Calculations on a neutral V_Ge center in cubic cobalt gallium germanide (Co2GaGe) [Fm-3m] (32 atoms per supercell) with r2SCAN+rVV10 (remark: doubtful) yield a total magnetization of the cell of 9.656 μ_B.

With AM05, we obtain for a Na_Cd center in rhombohedral cadmium aluminum tin oxide (CdAl2SnO6) [R3] (substitution level 1/7) (remark: doubtful) a total magnetization of the cell of 0.335 μ_B and a max. atomic spin moment ms of 0.013 μ_B.

With PBEsol, we obtain for an O_Cl center (next to 2 Mn) in tetragonal francium manganese chloride (Fr2MnCl4) [I4/mmm] (substitution level 1/16) a total magnetization of the cell of 1 μ_B and a max. atomic spin moment ms of 4.356 μ_B.

With rMS-RPBEl, we obtain for P substituting for O (5-fold site) in Ba3V2O8 [R-3m] (12.5% P) a total magnetization of the cell of 1 μ_B and a max. atomic spin moment ms of 0.344 μ_B.

Calculations on a neutral Al_i center in rhombohedral Al7P5As2 [R3m] (56 atoms per supercell) with DD-r2SCANH (remark: doubtful) yield a total magnetization of the cell of 0.500 μ_B and a max. atomic spin moment ms of 0.084 μ_B.

With LDA, we obtain for a Cd_Na center in tetragonal cesium sodium tantalum sulfide (CsNa2TaS4) [I-42m] (substitution level 1/8) (remark: doubtful) a total magnetization of the cell of 0.000 μ_B and a max. atomic spin moment ms of 0.000 μ_B.

With r2SCAN, we obtain for a neutral Si_Br center in a sheet of Ac2SiBr2 (35 atoms per supercell) (remark: doubtful: the moment doesn't fit the electron count, so bands are partly filled on this k-mesh) a total magnetization of the cell of 1.5 μ_B and a max. atomic spin moment ms of 0.044 μ_B.

With r2SCAN+D4, we obtain for a neutral V_Ga center (site 3 of 4) in monoclinic Ga4Al2N5P [Cm] (36 atoms per supercell) (remark: doubtful) a total magnetization of the cell of 1.062 μ_B.

Calculations on a Cd_Ag center in monoclinic AgCrP2S6 (silver chromium thiophosphate) [P2/c] (substitution level 1/4) with r2SCAN+rVV10 (remark: not the ground state) yield a total magnetization of the cell of 11 μ_B and a max. atomic spin moment ms of 2.735 μ_B.

With HSE06, we obtain for a Ge_Al center (site 1 of 5) in trigonal InAl5AsSb5 [P3m1] (substitution level 1/20) (remark: doubtful) a total magnetization of the cell of 0.000 μ_B and a max. atomic spin moment ms of 0.000 μ_B.

With GAM, we obtain for a neutral Ti_Sn center (site 2 of 3) in trigonal TiSn3S2Se6 [P3m1] (36 atoms per supercell) (remark: doubtful) a total magnetization of the cell of 0.138 μ_B and a max. atomic spin moment ms of 0.117 μ_B.

Calculations on a neutral Ga vacancy (site 2 of 4) in Ga4Al2P3Sb3 [P3m1] (36-atom cell) with PBEsol+D3 (remark: doubtful) yield a total magnetization of the cell of 0.483 μ_B and a max. atomic spin moment ms of 0.051 μ_B.

With MS1, we obtain for N substituting for Ge (site 2 of 2) in SnGe2Si9 [R3] (1 in 8) a total magnetization of the cell of 1 μ_B and a max. atomic spin moment ms of 0.292 μ_B.

With r2SCAN, we obtain for a Ga_Nb center in orthorhombic perovskite potassium metaniobate (substitution level 1/6) a total magnetization of the cell of 2 μ_B and a max. atomic spin moment ms of 0.197 μ_B.

Calculations on Fe substituting for Si in tetragonal SiS2 [I-42d] (6.25% Fe) with vdW-DF2 yield a total magnetization of the cell of 4 μ_B and a max. atomic spin moment ms of 2.828 μ_B.

With PBEsol, we obtain for a Pt_Ta center in monoclinic indium orthotantalate (dopant: Pt, 12.5%) a total magnetization of the cell of 1 μ_B and a max. atomic spin moment ms of 0.306 μ_B.